Cu2HgSiS4 [Pmn21], Ti substituting for Hg, 1 in 4 by GGA-PBEsol => total spin magnetic moment of the cell 1.926 μB, largest local magnetic moment (spin contribution) 1.290 μB
monoclinic double perovskite Sr<sub>2</sub>InNbO<sub>6</sub>, Zr dopant on a Nb site (Zr<sub>Nb</sub>), 1 in 4 by r2SCAN+D3(BJ)-ATM => total spin magnetic moment of the cell 0.975 μB, largest local magnetic moment (spin contribution) 0.099 μB